Computed values

formula & symmetry & system & method & remark & result \\
\hline
Mo2S2SeTe & P3m1 & neutral Te vacancy, 24-atom cell & B3LYP & doubtful: the run may have ended in a false, metastable or unconverged electronic or spin state & calculated gap between filled and empty levels 0.000 eV; net spin moment of the cell 0.500 μB; largest spin moment on one atom 0.196 μB \\
In3GaPSb3 & Pmm2, No. 25 & - & PBE & - & calculated gap between filled and empty levels 0.000 eV \\
MnNbO4 & Cmmm, No. 65 & manganese-site titanium, 1 in 4 & PBE & not the ground state & calculated gap between filled and empty levels 0.000 eV \\
Si4Ge3Sn & Pmm2, No. 25 & - & PW91 & - & calculated gap between filled and empty levels 0.089 eV \\
antiperovskite Sr3SnO & Pm-3m, No. 221 & tin-site phosphorus, 1 in 7 & AM05 & - & calculated gap between filled and empty levels 0.000 eV \\
W2MoSi6 & C222, No. 21 & neutral silicon vacancy (next to 3 Mo, 5 Si and 2 W), 36-atom cell & r2SCAN & - & calculated gap between filled and empty levels 0.000 eV \\
In2GaAsSb2 & Imm2 & - & WC & - & calculated gap between filled and empty levels 0.000 eV \\
NiAlF5 & C2/m, No. 12 & - & HSEsol & - & calculated gap between filled and empty levels 5.681 eV; largest spin moment on one atom 1.817 μB \\
Ca2Ge & Pnma & - & PBEsol & - & calculated gap between filled and empty levels 0.196 eV \\
In5GaN6 & P3m1 & O substituting for N (site 6 of 6), 5.56% O & PBE & - & calculated gap between filled and empty levels 0.000 eV \\
Ge3As4 & I-43d & - & PBEsol & - & calculated gap between filled and empty levels 0.000 eV \\
Ga4Al3N4P3 & Cm & C substituting for N (site 4 of 4), 25% C & r²SCAN+rVV10 & - & calculated gap between filled and empty levels 0.000 eV \\
PbSiC2 & P3m1, No. 156 & neutral silicon on the carbon site (site 6 of 6), 36-atom cell & r2SCAN & - & calculated gap between filled and empty levels 0.000 eV \\
GaAlP2 & P-4m2, No. 115 & neutral phosphorus on the aluminum site, 32-atom cell & HSE06@PBE & - & calculated gap between filled and empty levels 0.451 eV \\
InGaPSb & P3m1, No. 156 & neutral antimony on the indium site (site 1 of 3), 36-atom cell & PBE & doubtful & calculated gap between filled and empty levels 0.090 eV \\
In2Ga2Se3Te & P3m1, No. 156 & neutral selenium on the tellurium site, 32-atom cell & PBE+D3 & - & calculated gap between filled and empty levels 0.121 eV \\